Computed values

formula & symmetry & theory & shear modulus [GPa] & Young's modulus [GPa] & measured \\
\hline
Pd4Cu3H3 & R3 & r2SCAN+rVV10 & 34 & 94 & - \\
NaBaTaNbO5N & P4mm & r2SCAN+rVV10 & 75 & 193 & - \\
NbVO5 & P4/nmm & DFT-r2SCAN & 52 & 127 & - \\
vanadium(II) oxide & C2/m, #12 & r2SCAN+U & 109 & 270 & - \\
arsenopyrite-type RhP2 & P21/c & DFT-r2SCAN & 119 & 293 & - \\
titanium niobium tin telluride TiNb$_5$SnTe & Fmmm, #69 & r2SCAN+rVV10 & 70 & 184 & - \\
15R-zinc monosulfide & R3m, #160 & DFT-r2SCAN & 36 & 93 & ZnS (phase not stated): shear modulus 31 GPa (polycrystal, 298 K), Young's modulus 74.5 GPa (FLIR grade) \\
platinum tin sulfide PtSnS$_4$ & P2/m, #10 & r2SCAN+rVV10 & 28 & 68 & - \\
tetragonal Mn2B & I4/mcm & DFT-r2SCAN & 175 & 414 & - \\
scandium zinc nitride Sc$_2$ZnN & P4/nmm, #129 & DFT-r2SCAN & 73 & 180 & - \\
IrSi3As3 & P21 & DFT-r2SCAN & 78.9 & 193 & - \\
B2 ruthenium monosilicide & - & DFT-r2SCAN & 122 & 321 & - \\
Li$_2$LuYFe$_2$H$_{12}$ & I$\bar{4}$2d, #122 & DFT-PBEsol & 57 & 138 & - \\
hafnium thallium lead carbide Hf$_8$Tl$_3$PbC$_4$ & Pmm2, #25 & DFT-r2SCAN & 94 & 229 & - \\
Nb$_2$BC & Cmcm, #63 & DFT-r2SCAN & 171 & 424 & - \\
GeSi$_4$C$_5$ & I$\bar{4}$, #82 & DFT-r2SCAN & 194 & 450 & - \\